Cu (space group Fm-3m, cubic), pair of substitutional fluorine (replacing copper) and interstitial nitrogen atoms, 108-site supercell / RPBE on rescaled r2SCAN geometries (remark: not checked against measurements) / maximum binding energy among the configurations examined (attraction positive): 0.257 eV
one Li adatom on free-standing monolayer 1H-MoS₂ with two S vacancies, one per face at the closest possible separation, under 2% biaxial tensile strain / r2SCAN+rVV10 (remark: this method missed its lab check) / E_sheet + E_free atom − E_sheet+atom at the most stable site: 2.81 eV / adsorption energy at the most stable site relative to bulk Li, negative if more stable than the bulk: -1.18 eV / energy of the most strongly bound site measured from the adatom state on the pristine sheet: -0.58 eV
Au (single atom) / free-standing pristine 1L 1T-HfS₂ / r2SCAN+rVV10 (remark: this method missed its lab check; may not be converged) / E_sheet + E_free atom − E_sheet+atom at the most stable site: 1.24 eV / energy at the top of the pass-through barrier, relative to the atom far from the sheet: 1.27 eV / adsorption energy at the most stable site relative to bulk Au, negative if more stable than the bulk: 2.58 eV / ΔE_TS for passing through the sheet (ref. bulk Au): 5.09 eV
lone zirconium adatom on suspended monolayer 1H-WS₂ with a tungsten monovacancy / rev-vdW-DF2 on r2SCAN+rVV10 geometries (remark: the same calculation in r2SCAN+rVV10 missed its lab check) / E_sheet + E_free atom − E_sheet+atom at the most stable site: 13.33 eV / energy of the most strongly bound site measured from the adatom state on the pristine sheet: -10.83 eV
one Ir atom on defect-free freestanding single-layer 1H-MoSe₂ / r2SCAN+rVV10 (remark: this method missed its lab check) / E_sheet + E_free atom − E_sheet+atom at the most stable site: 2.97 eV / energy at the top of the pass-through barrier, relative to the atom far from the sheet: -1.81 eV / adsorption energy at the most stable site relative to bulk Ir, negative if more stable than the bulk: 4.61 eV / ΔE_TS for passing through the sheet (ref. bulk Ir): 5.77 eV
one Bi atom on free-standing monolayer h-BN with a single N vacancy / HSE06+rVV10 on r2SCAN+rVV10 geometries (remark: the same calculation in r2SCAN+rVV10 missed its lab check) / E_sheet + E_free atom − E_sheet+atom at the most stable site: 3.68 eV / energy at the top of the pass-through barrier, relative to the atom far from the sheet: 4.04 eV / energy of the most strongly bound site measured from the adatom state on the pristine sheet: -3.49 eV / energy change from an adatom on the pristine sheet to the transition state for crossing the sheet: 4.23 eV
one V atom on free-standing pristine monolayer 1H-WS2 / rev-vdW-DF2 on r2SCAN+rVV10 geometries (remark: the same calculation in r2SCAN+rVV10 missed its lab check; a lower state that displaces an atom of the sheet isn't counted) / E_sheet + E_free atom − E_sheet+atom at the most stable site: 2.20 eV
one Ti atom on a free-standing 1H-WS₂ sheet with a WS3 vacancy complex cut from the top side, three S neighbours of the missing W being absent / rev-vdW-DF2 on r2SCAN+rVV10 geometries (remark: the same calculation in r2SCAN+rVV10 missed its lab check) / E_sheet + E_free atom − E_sheet+atom at the most stable site: 7.36 eV / energy at the top of the pass-through barrier, relative to the atom far from the sheet: -7.35 eV / energy of the most strongly bound site measured from the adatom state on the pristine sheet: -5.19 eV / energy change from an adatom on the pristine sheet to the transition state for crossing the sheet: -5.19 eV
single silicon atom on a suspended graphene membrane with one carbon atom missing / HSE06-D3(BJ) on r2SCAN+rVV10 geometries (remark: barely checked against measurements) / E_bind at the global-minimum site (free-atom reference, bound states positive): 8.96 eV
Cu (single atom) / free-standing pristine 1L 1T-PtSe₂ / rev-vdW-DF2 on r2SCAN+rVV10 geometries (remark: the same calculation in r2SCAN+rVV10 missed its lab check) / E_sheet + E_free atom − E_sheet+atom at the most stable site: 1.76 eV / energy at the top of the pass-through barrier, relative to the atom far from the sheet: -0.47 eV
one Hf atom on substrate-free graphene with a hexagonal six-atom vacancy whose 6 undercoordinated edge atoms are exchanged for N / RPBE on r2SCAN+rVV10 geometries (remark: the same calculation in r2SCAN+rVV10 missed its lab check) / E_sheet + E_free atom − E_sheet+atom at the most stable site: 7.33 eV / energy of the most strongly bound site measured from the adatom state on the pristine sheet: -6.44 eV
one Fe atom on ideal, vacancy-free freestanding monolayer graphene / r2SCAN+rVV10 (remark: this method missed its lab check) / E_sheet + E_free atom − E_sheet+atom at the most stable site: 0.66 eV / energy at the top of the pass-through barrier, relative to the atom far from the sheet: 6.68 eV / adsorption energy at the most stable site relative to bulk Fe, negative if more stable than the bulk: 4.22 eV / ΔE_TS for passing through the sheet (ref. bulk Fe): 11.57 eV
Ti adatom on free-standing graphene with a divacancy having 4 edge C atoms substituted by O / rev-vdW-DF2 on r2SCAN+rVV10 geometries (remark: the same calculation in r2SCAN+rVV10 missed its lab check; a lower state that displaces an atom of the sheet isn't counted) / E_sheet + E_free atom − E_sheet+atom at the most stable site: 4.52 eV / energy of the most strongly bound site measured from the adatom state on the pristine sheet: -2.75 eV
one Zn atom on a free-standing octahedral (1T) PtS₂ monolayer missing one S atom from the upper face and a nearest S atom from the lower face / r2SCAN+rVV10 (remark: this method missed its lab check; the empty opening is metastable) / E_sheet + E_free atom − E_sheet+atom at the most stable site: 2.07 eV / energy at the top of the pass-through barrier, relative to the atom far from the sheet: -1.04 eV / adsorption energy at the most stable site relative to bulk Zn, negative if more stable than the bulk: -0.38 eV / ΔE_TS for passing through the sheet (ref. bulk Zn): 0.64 eV / energy of the most strongly bound site measured from the adatom state on the pristine sheet: -0.96 eV / energy change from an adatom on the pristine sheet to the transition state for crossing the sheet: 0.07 eV
Al (space group Fm-3m, cubic), Ti-S complex (substitutional Ti and off-center substitutional S on two Al sites), 108-site supercell, 4.29 Å apart, on lattice sites 3.99 Å apart, sharing no host neighbours, S beside 3 Al / r²SCAN (remark: this method missed its lab check on indium's pairs in Cu and Ag; may include binding to the vacancy beside S; the interaction reaches far, so further shells and periodic images may matter) / E_b (positive if bound): 0.226 eV
isolated Nb atom on defective free-standing ML 1H-WSe₂ (one V_Se, upper Se sublayer) / r2SCAN+rVV10 (remark: this method missed its lab check) / E_sheet + E_free atom − E_sheet+atom at the most stable site: 5.35 eV / adsorption energy at the most stable site relative to bulk Nb, negative if more stable than the bulk: 1.41 eV / energy of the most strongly bound site measured from the adatom state on the pristine sheet: -3.65 eV